Computed values

At the r2SCAN meta-GGA level, PbPdPt2O6 (No. 65) shows an E_f of -0.77 eV/atom.
According to MACE-MPA-0 (machine-learned potential), Cd3SnSeTe3 (No. 160) has an atomic volume of 28.6 Å^3/atom.
According to AM05, La2RuFeSi4 (No. 38) has a theoretical energy gap of 0.00 eV.
According to r2SCAN meta-GGA, PbHg4S3Se2 (No. 44) has an E_f of -0.26 eV/atom.
At the r2SCAN meta-GGA level, BaCdS2O8 (No. 148) shows an electron band mass of 0.61 m_0.
At the r2SCANh level, ordered HgSe0.8Te0.2 (No. 160) ((0001) in-plane biaxial strain of +3%) shows a theoretical energy gap of 0.18 eV.
According to AM05, Pd2CoSn (No. 216) has a total magnetic moment per atom of 0.32 Bohr magnetons per atom.
At the PET-OMat-S (machine-learned potential) level, SnPb2STe2 (No. 15) shows an atomic volume of 31.8 Å^3/atom.
At the GLLB-SC level, MgZn3Hg2Te6 (C2) (+0.8% biaxial strain in the (001) plane) shows a theoretical energy gap of 1.16 eV.
At the N12 level, Eu2BiSb2 (No. 71) (at 1 GPa) shows a D(E) averaged from about 0.2 eV below to about 0.2 eV above EF of 1.042 states/eV per atom, a spin polarization ratio near the Fermi energy of 64.64 % and a maximum atom-resolved spin moment of 6.608 Bohr magnetons.
At the r2SCAN meta-GGA level, ZrTiMo2Si2 (Pmn21) shows an atomic volume of 16.0 Å^3/atom.
According to r2SCAN meta-GGA, ordered Mg0.5Zn0.5S (No. 156) (remark: without LO-TO splitting) has a top zone-centre optical mode of 367 cm⁻¹.
At the r2SCAN meta-GGA level, Al3N2As (No. 119) ((001) in-plane biaxial strain of -0.75%) shows a lattice parameter a of 3.407 Å, a c lattice constant of 14.07 Å, a density of 3.737 g/cm^3, a mean nearest-neighbour (NN) spacing of 2.017 Å, a d_min(As–first shell) of 2.335 Å and a d_max from As to its first coordination shell of 2.335 Å.
According to B3PW91, Pb3S2Te (No. 71) has an atomic volume of 29.6 Å^3/atom.
According to PBEsol+DMFT, MnAl6Si2 (No. 189) has a largest paramagnetic-state d-shell local moment at long times of 0.332 Bohr magnetons, a largest instantaneous d-shell magnetic moment of 1.875 Bohr magnetons and a quasiparticle mass renormalization of 1.213.
According to PET-MAD-S 1.6 (machine-learned potential), MoAl4 (No. 87) has an atomic volume of 15.0 Å^3/atom.